Simulation summary

According to PET-OMAD-S (machine-learned potential), α-Ga2O3 [R-3c] (+1.5% shear strain between [0001] and [11-20]) has a ΔE vs. the undeformed cell of 0.563 meV atom⁻¹ and a shear stress σs of 1.208 GPa. At the MACE-MPA-0 (machine-learned potential) level, MnAu2Sn [Fm-3m] (-1.5% uniaxial strain along [111]) shows a ΔE vs. the undeformed cell of 0.758 meV atom⁻¹ and a longitudinal stress in uniaxial tension (+) or compression (−) of -0.915 GPa. At the MACE-MPA-0 (machine-learned potential) level, AuAg4CuSn4 [Pm] (-2% biaxial strain in the (001) plane) shows a ΔE vs. the undeformed cell of 2.282 meV atom⁻¹ and an avg. in-plane stress (+ = tension) of -0.716 GPa. According to SevenNet-0 (machine-learned potential), MgRhCo2C [P4/mmm] (+2.25% biaxial strain in the (001) plane) has a ΔE vs. the undeformed cell of 10.96 meV atom⁻¹ and an avg. in-plane stress (+ = tension) of 6.323 GPa. According to DFT (r2SCAN), trigonal Si1 Sn1 [P-3m1] (-2% uniaxial strain along [11-20]) has a ΔE vs. the undeformed cell of 3.921 meV atom⁻¹ and a longitudinal stress in uniaxial tension (+) or compression (−) of -2.328 GPa. At the DFT (r2SCAN) level, MgZnO2 [P3m1] (+1.5% uniaxial strain along [11-20]) shows a ΔE vs. the undeformed cell of 1.087 meV atom⁻¹ and a longitudinal stress in uniaxial tension (+) or compression (−) of 1.954 GPa. At the PET-OMAD-S (machine-learned potential) level, spinel ZnGa2O4 (+1.5% biaxial strain in the (001) plane) shows a ΔE vs. the undeformed cell of 3.232 meV atom⁻¹ and an avg. in-plane stress (+ = tension) of 3.203 GPa. At the SevenNet-0 (machine-learned potential) level, monoclinic Cu2 Hf1 Te3 [C2/m] (-1.2% uniaxial strain along [100]) shows a ΔE vs. the undeformed cell of 0.505 meV atom⁻¹ and a longitudinal stress in uniaxial tension (+) or compression (−) of -0.535 GPa. According to PET-OMat-S (machine-learned potential), FeNi9Cu2 [P4/mmm] (-1.2% uniaxial strain along [001]) has a ΔE vs. the undeformed cell of 0.647 meV atom⁻¹ and a longitudinal stress in uniaxial tension (+) or compression (−) of -1.555 GPa. At the PET-OMat-S (machine-learned potential) level, monoclinic S1 Se2 Te1 Zn4 [Cm] (-2.4% uniaxial strain along [010]) shows a ΔE vs. the undeformed cell of 3.349 meV atom⁻¹ and a longitudinal stress in uniaxial tension (+) or compression (−) of -1.846 GPa. At the MEAM (force field) level, Ni5Cu [P-6m2] (+1.5% biaxial strain in the (0001) plane, other dimensions held) shows a ΔE vs. the undeformed cell of 6.586 meV atom⁻¹ and an avg. in-plane stress (+ = tension) of 6.078 GPa. According to MACE-MPA-0 (machine-learned potential), orthorhombic Al1 Ga3 Ta4 [Pmm2] (+1% uniaxial strain along [001]) has a ΔE vs. the undeformed cell of 0.862 meV atom⁻¹ and a longitudinal stress in uniaxial tension (+) or compression (−) of 1.662 GPa. According to vdW-DF-C09, cubic KNbO3 (+1% uniaxial strain along [001]) has a ΔE vs. the undeformed cell of 1.489 meV atom⁻¹ and a longitudinal stress in uniaxial tension (+) or compression (−) of 3.698 GPa. According to PET-MAD-S 1.6 (machine-learned potential), tetragonal Ag2 As2 Ba1 [I4/mmm] (+1.6% uniaxial strain along [001], other dimensions held) has a ΔE vs. the undeformed cell of 1.628 meV atom⁻¹ and a longitudinal stress in uniaxial tension (+) or compression (−) of 1.377 GPa. At the MACE-MPA-0 (machine-learned potential) level, monoclinic B3 Fe4 [C2/c] (+4.5% shear strain between [001] and [010]) shows a ΔE vs. the undeformed cell of 6.857 meV atom⁻¹ and a shear stress σs of 5.731 GPa. At the DFT (PBEsol) level, monoclinic B3 Ga2 N5 [Cm] (-0.75% biaxial strain in the (010) plane) shows a ΔE vs. the undeformed cell of 2.084 meV atom⁻¹ and an avg. in-plane stress (+ = tension) of -5.468 GPa.